gaseous AsCl2⁻, singlet, anion of: arsenic dichloride / ωB97M-V//ωB97X-D3(BJ) (remark: a ground state's spin is unsure) / electronic energy of the triplet relative to the singlet 0.15 eV
gaseous RhI3, name: rhodium triiodide / PBE0-D3(BJ)//ωB97X-D3(BJ) (remark: a ground state's spin is unsure) / electronic energy of the triplet relative to the singlet 0.11 eV
gaseous Mo(allyl)3⁺, singlet, cation of: tris(allyl)molybdenum / PBE0-D3(BJ)//ωB97X-D3(BJ) (remark: a ground state's spin is unsure) / electronic energy of the triplet relative to the singlet 0.03 eV
gaseous Ti(OH)3⁻, singlet, anion of: trihydroxotitanium / PBE0-D3(BJ)//ωB97X-D3(BJ) / electronic energy of the triplet relative to the singlet 0.04 eV
gaseous Sb(SiMe3)2⁺, singlet, cation of: bis(trimethylsilyl)antimony / PBE0-D3(BJ)//ωB97X-D3(BJ) (remark: a ground state's spin is unsure) / electronic energy of the triplet relative to the singlet 0.00 eV
gaseous MoO(NH2)2, name: diamidooxomolybdenum / r2SCAN-D4//ωB97X-D3(BJ) (remark: a ground state's spin is unsure) / electronic energy of the triplet relative to the singlet -0.09 eV
gaseous Rh(CO)(PMe3)⁺, singlet, cation of: carbonyl(trimethylphosphine)rhodium / PBE0-D3(BJ)//ωB97X-D3(BJ) / electronic energy of the triplet relative to the singlet 0.57 eV
gaseous Mo(NtBu)2Me⁻, singlet, anion of: bis(tert-butylimido)(methyl)molybdenum / PBE0-D3(BJ)//ωB97X-D3(BJ) (remark: a ground state's spin is unsure) / electronic energy of the triplet relative to the singlet -0.04 eV
gaseous Ir(CO)⁻, singlet, anion of: carbonyliridium / ωB97M-V//ωB97X-D3(BJ) / electronic energy of the triplet relative to the singlet 0.35 eV
gaseous PtS2, name: platinum disulfide / PBE0-D3(BJ)//ωB97X-D3(BJ) / electronic energy of the triplet relative to the singlet 0.55 eV
gaseous ZrMeCl2⁻, singlet, anion of: dichloro(methyl)zirconium / ωB97M-V//ωB97X-D3(BJ) (remark: a ground state's spin is unsure) / electronic energy of the triplet relative to the singlet 0.14 eV
gaseous Rh(hfac)(CO), name: carbonyl(hexafluoroacetylacetonato)rhodium / r2SCAN-D4//ωB97X-D3(BJ) / electronic energy of the triplet relative to the singlet 0.38 eV